| crystal | space group | method | result |
|---|---|---|---|
| Ca2O6SbSc | R3 | DD-r²SCANH with spin-orbit coupling | computed band gap 7.33 eV |
| LiN2V | P41212 | r2SCAN meta-GGA | volume 11.5 Å³/atom |